DFT results

According to EAM (force field), μ-Ta₆Co₇ has a shear modulus (Hill average) of 50.73 GPa, a Young's modulus (Hill average) of 138.4 GPa, an elastic constant C11 of 256.8 GPa, an elastic constant C12 of 139.6 GPa, an elastic constant C13 of 113.0 GPa and an elastic constant C33 of 286.5 GPa.

According to PET-OMat-S (machine-learned potential), TaMnNiAl (space group F-43m, #216) has a shear modulus (Hill average) of 67.39 GPa, a Young's modulus (Hill average) of 181.0 GPa, an elastic constant C11 of 238.5 GPa, an elastic constant C12 of 169.0 GPa, an elastic constant C44 of 104.8 GPa and a Poisson's ratio (Hill average) of 0.343.